DFT results

Compound, Space group, Functional, Mean imaginary part of the interband dielectric function from 800 to 2500 nm
TlAu2Cs2, "C2/c, No. 15", r2SCAN, 13
Cu2La2Si, "Cmmm, No. 65", r2SCAN, 38
Ni2Ca5Sb, "I4/mcm, No. 140", r2SCAN, 22
ScZr2P3, Pnma, r2SCAN, 11
Fe2DyB2, "I4/mmm, No. 139", r2SCAN, 28
Al3NiMg3Ge2, "P-62m, No. 189", r2SCAN, 18
Mn5Nb4Sc, "P4/mmm, No. 123", r2SCAN, 40
In4RuSc5, "P4/mmm, No. 123", r2SCAN, 27
ordered Sr0.5Ca0.5Au5, "Pmmm, No. 47", r2SCAN, 15
SnRu4Ta3, "Pmmm, No. 47", r2SCAN, 20
InPt9Y2, "P4/mmm, No. 123", r2SCAN, 34
Ca3Pd2Au9, Immm, r2SCAN, 33
Al4In3AgSr2, "P-4m2, No. 115", r2SCAN, 25
CuNiTa, "P-6m2, No. 187", r2SCAN, 22
Ni2Y2Te, "P-6m2, No. 187", r2SCAN, 17
Pd2ErSi, "Pnma, No. 62", r2SCAN, 31
AgPdNi, "P4/nmm, No. 129", r2SCAN, 39
GaNi2Ti2, "P4/mbm, No. 127", r2SCAN, 38
Zr2AlSi, Pmmn, r2SCAN, 23
Pt4RhNb, "C2/m, No. 12", r2SCAN, 65
TaRu5Ga4, P4/mmm, r2SCAN, 21
GaZr2Si, "P2_1/m, No. 11", r2SCAN, 22
PtPd2, "I4/mmm, No. 139", r2SCAN, 47
Zn3AgSr2Ge4, "P-4m2, No. 115", r2SCAN, 27
Rh7La3P4, "C2/m, No. 12", r2SCAN, 31
Au10Mg, "C2/m, No. 12", r2SCAN, 37
TaPt9Zn2, P4/mmm, r2SCAN, 34
Cu2HfY, "P4/mmm, No. 123", r2SCAN, 29
Sn5Ba3, "Cmcm, No. 63", r2SCAN, 18
InAu2LaGe, "P4/nmm, No. 129", r2SCAN, 24
MgScSe2, R-3m, r2SCAN, 3.8
MgLaCa, "P4/nmm, No. 129", r2SCAN, 43